Computed values

rev-vdW-DF2 gives TiI3 adsorbed on the Si-terminated TiSi(210) surface (b < c < a) a ΔE_ZPE upon adsorption of 0.02 eV, a q_Bader(ads) of -0.28 e, a ΔΦ upon adsorption (1 adsorbate per 0.97 nm²) of -0.08 eV and a highest unscaled harmonic adsorbate frequency ω_max of 259 cm-1. rev-vdW-DF2 predicts that cyclo[CH2CH2CH2CH2CH2CH2](ads) on Ir(111) has a ΔE_ZPE upon adsorption of -0.1 eV, a q_Bader(ads) of 0.11 e, a ΔΦ upon adsorption (1 adsorbate per 1.03 nm²) of -0.94 eV and a highest unscaled harmonic adsorbate frequency ω_max of 2971 cm-1.